Computed values

Formula	Case	Theory	Remark	Stable charge state q at E$_F$ = E$_V$ (amorphous In$_3$GaZn$_2$O$_8$) [e]	q at E$_F$ = E$_{CBM}$ of amorphous In$_3$GaZn$_2$O$_8$ [e]
substitutional Ga on an Hf site near the amorphous HfO$_2$/amorphous In$_3$GaZn$_2$O$_8$ interface	a-In$_3$GaZn$_2$O$_8$ side, 0.1 Å from interface 1, site with 6 O nearest neighbors	r2SCAN	one site in one model; shallow levels aren't counted	1	-1